Simulation summary

crystal  space group  case  functional  remark  result
BaMg2Ge2  I4/mmm  -  r2SCAN+SOC  -  near-Fermi-level density of states (DOS, window half-width ≈ 0.2 eV) 0.230 states/eV per atom
monoclinic GeSi$_{3}$Ta$_{4}$  C2/m, No. 12  -  GGA-PBEsol  -  near-Fermi-level density of states (DOS, window half-width ≈ 0.2 eV) 0.391 states/eV per atom; G$_{Hill}$ 68.37 GPa; modulus of elasticity (Hill average) 181.8 GPa; polycrystalline Poisson's ratio ν (Hill average) 0.330; v$_{L}$ (polycrystal) 4.822 km s⁻¹; S-wave velocity of the polycrystalline material 2.430 km s⁻¹
cubic Pb$_{2}$Pt  Fm-3m, No. 225  -  SCAN  -  near-Fermi-level density of states (DOS, window half-width ≈ 0.2 eV) 0.445 states/eV per atom; average v$_{F}$ 9.041 10⁵ m/s
cubic CuMgTiZn  F-43m, No. 216  -  r²SCAN  -  near-Fermi-level density of states (DOS, window half-width ≈ 0.2 eV) 0.500 states/eV per atom; average v$_{F}$ 4.402 10⁵ m/s
WCu2Al  P4mm  -  LDA (VWN)  -  near-Fermi-level density of states (DOS, window half-width ≈ 0.2 eV) 0.373 states/eV per atom; average v$_{F}$ 5.323 10⁵ m/s
Sn5Ge4Si  Imm2  +1.5% shear strain between [001] and [100]  r²SCAN  -  near-Fermi-level density of states (DOS, window half-width ≈ 0.2 eV) 0.048 states/eV per atom; strain energy 0.823 meV/atom; shearing stress 0.619 GPa
orthorhombic HfIr$_{4}$Ti$_{3}$Y$_{2}$  C222, No. 21  +1.6% [100] uniaxial strain  r2SCAN+SOC  -  near-Fermi-level density of states (DOS, window half-width ≈ 0.2 eV) 0.885 states/eV per atom; strain energy 1.980 meV/atom; uniaxial stress (+ tensile, − compressive) 2.116 GPa
cubic MoSnW$_{6}$  Pm-3, No. 200  lattice fixed to that of Nb$_{6}$MoSn  HSE  doubtful  near-Fermi-level density of states (DOS, window half-width ≈ 0.2 eV) 0.396 states/eV per atom